Computed values

| Crystal | Symmetry | System | Theory | Result |
|---|---|---|---|---|
| ZrNb2H6 | Immm | (110) facet | r²SCAN+rVV10 | WF 4.2 eV |
| TiV3Ga2C2 | P3m1 | (01-11) surface | r²SCAN | γ_surf 2.3 J m⁻² |
| GaGeO3 | P-31m | - | HSE06 | calculated smallest direct band-gap energy Eg,dir 3.86 eV; calculated band gap including spin-orbit coupling 3.86 eV |
| Sr3Pd2P3 | Cmcm | - | r²SCAN | intermediate-to-maximum principal plasma frequency ratio 0.52; flat-surface absorptance averaged over the solar spectrum 64 %; luminous transmittance in daylight (10 nm film) 43 %; localized surface plasmon resonance quality factor −ε1/ε2 at 633 nm 0.00; reflectance at 633 nm 34 %; reflectance contrast between polarisations at 633 nm 4 points |
| Bi3ScSe6 | P21/m | - | HSE06 | calculated E_gap 1.2 eV |
| Bi2MgO4 | C2/m | - | a photodiode's simulation (drift-diffusion, with HSE06's gap and AMSET on r²SCAN's bands) | bandwidth-efficiency product (BEP) 0.00 GHz; quantum efficiency η at λ = 355 nm 0.00 % |
| Er3Ag2Ga9 | Immm | (011) facet | r²SCAN | γ_surf 1.0 J m⁻² |
| BaCdSbF | P4/nmm | - | r²SCAN | shear modulus 22 GPa; E-modulus 56 GPa |
| InO | I4/mmm | temperature: 300 | Boltzmann equation in the hybrid HSE06 | average lattice thermal conductivity at room temperature from the Boltzmann transport equation (HSE06) 22.69 W/m·K; smallest eigenvalue of κ_lat (HSE06, phonon BTE, T = 300 K) 20.24 W/m·K; κL anisotropy (max/min) at room temperature from the HSE06 phonon BTE 1.18; mean relative phonon linewidth at room temperature (BTE, HSE06) 2.08 %; relative coherence contribution to the lattice thermal conductivity at room temperature (BTE, HSE06) 1.14 % |
| NaAg8Al4 | I4/mmm | (110) facet | r²SCAN | γ_surf 1.0 J m⁻² |
| Ba3HfNb4O15 | P4bm | - | r²SCANh | magnetic moment 0.0 Bohr magnetons per atom |
| Ta8Al | I4/mmm | - | r²SCAN+D4, from the optical spectrum | Drude plasma frequency 4.44 eV |